Formula & Symmetry & System & Functional & Remark & Top optical phonon [cm⁻¹] \\
\hline
Pb4PtS2Se3 & R3m & - & PET-OMat-S (machine-learned potential) & without LO-TO splitting & 201 \\
C$_6$H$_3$F$_5$O$_3$Se & P$\bar{1}$ & at p = 1 GPa & r2SCAN+D3(BJ) & without LO-TO splitting & 3391 \\
Ca$_4$As$_2$HBr & R$\bar{3}$m & - & PET-OMat-S+D3(BJ) (machine-learned potential) & without LO-TO splitting & 673 \\
In2BiSe & P4/mmm & - & PET-OMat-S (machine-learned potential) & without LO-TO splitting & 129 \\
ordered Ta$_{0.5}$Nb$_{0.5}$Zn$_3$ & P4/mmm & - & SevenNet-l3i5 (machine-learned potential) & without LO-TO splitting & 224 \\
In$_3$GaAs$_2$Sb$_2$ & Pm & - & MACE-MPA-0 (machine-learned potential) & without LO-TO splitting & 200 \\
Mg5Pt6Al & Immm & - & GGA-PBEsol & without LO-TO splitting & 349 \\
MnCo$_5$ & Cmmm & - & PET-OMat-S (machine-learned potential) & without LO-TO splitting & 274 \\
CoPt$_2$Zn & P4mm & - & GGA-PBEsol & without LO-TO splitting & 254 \\
La$_3$CuZrS$_7$ & P6$_3$ & - & r²SCAN & without LO-TO splitting & 384 \\
K$_2$Na$_2$PoSe & P4/nmm & - & LDA & without LO-TO splitting & 218 \\
CoPtNi2Cu4 & I4mm & - & r²SCAN & without LO-TO splitting & 263 \\
Ge$_3$Pb$_4$C$_5$ & P3m1 & - & PET-OMat-S (machine-learned potential) & without LO-TO splitting & 1204 \\
TaWMo$_2$Co$_{12}$ & P$\bar{6}$m2 & - & EAM (force field) & without LO-TO splitting & 297 \\
MgLa2SiO6 & R-3 & - & MACE-MPA-0 (machine-learned potential) & without LO-TO splitting & 705 \\
MgCd$_2$WN$_4$ & I$\bar{4}$2m & - & PET-MAD-S 1.6 (machine-learned potential) & without LO-TO splitting & 846 \\
USn & Pm-3m & - & MACE-MPA-0 (machine-learned potential) & without LO-TO splitting & 126 \\
ordered MnAl$_{2.5}$Ga$_{0.5}$ & Pbam & - & GGA-PBEsol & not the ground state; without LO-TO splitting & 382 \\
In$_7$NAs$_6$ & R3m & - & PET-OMat-S (machine-learned potential) & without LO-TO splitting & 473 \\
TiTa4Mo & F-43m & - & GGA-PBEsol & without LO-TO splitting & 287 \\
C16H22O8 & P-1 & at 1 GPa & rVV10 & doubtful: the cell isn't fully relaxed; without LO-TO splitting & 3090 \\
MnPd$_2$PtNi$_4$ & P4/mmm & - & MACE-MPA-0 (machine-learned potential) & without LO-TO splitting & 222 \\
MgCoGa & P4/nmm & - & HSE & without LO-TO splitting & 306 \\
Ga$_3$AlBP$_5$ & R3m & - & GFN1-xTB (tight binding) & without LO-TO splitting & 650 \\